Q: What does DFT (LDA) give for Hf substituting for W in scheelite SrWO4 [I41/a] (25% Hf) (remark: doubtful: the cells may differ in a second way, such as a distortion that only some of them made, so their differences needn't come from the stated change)?
A: The largest spin moment on one atom is 0.512 μB.

Q: What does DFT-HSE06 give for the (010) surface of InAlPAs [Cm] (8.2 Å film)?
A: The ionization potential is 5.78 eV.

Task: estimate the DFT-PBEsol result for a tetragonal Hf₂Ta₂NbC₅(001) slab [I4/mmm] (11.2-Å-thick slab) (remark: doubtful).
Answer: work function 3.58 eV

Task: estimate the WC result for the (001) surface of Na4SnSe4 [P-421c] (14.5 Å film) (remark: doubtful: it includes the strain energy of another functional's geometry).
Answer: surface energy 0.36 J/m²

Q: What does PET-OMat-S (machine-learned potential) give for a copper dopant on a platinum site (4-fold site) in tetragonal Y₂Pt₃AuAl₄ [P4̄m2] (on 1 of 12 sublattice sites)?
A: The substitution energy is 1.45 eV.

Q: What does DFT-r2SCAN give for the (11-20) surface of IrCo2 [P-6m2] (6.5 Å film) (remark: not the ground state; doubtful)?
A: The work function is 4.58 eV.

Task: estimate the SOGGA11 result for U4B3C5 [Pmm2].
Answer: density of states within about 0.4 eV of the Fermi level 1.045 states/eV per atom

Task: estimate the DFT-HSE06 result for Mn2PtAl3 [P4/mmm].
Answer: calculated band gap 0.00 eV

Task: estimate the DFT (LDA) result for a rhombohedral RbAu₃Si(112̄0) slab [R3m] (10.2-Å-thick slab) (remark: doubtful: it includes the strain energy of another functional's geometry).
Answer: surface energy 0.75 J/m²

Task: estimate the DFT-HSE06 result for triclinic Ti₄Al₇Ge [P1̄] (close dopant pair) (remark: doubtful: it includes the strain energy of another functional's geometry).
Answer: interaction energy of the pair (negative for attraction) 0.217 eV

Q: What does MACE-MPA-0 (machine-learned potential) give for tetragonal Ba₂Pt₂InPbGe₄ [P4mm]?
A: The volume is 24.5 Å³ per atom.

Q: What does DFT-r2SCAN give for a neutral copper vacancy (site 3 of 3) in orthorhombic Pd₃Cu₅ [Cmmm] (cell size N_atoms = 32)?
A: The density of states within about 0.4 eV of the Fermi level is 0.488 states/eV per atom.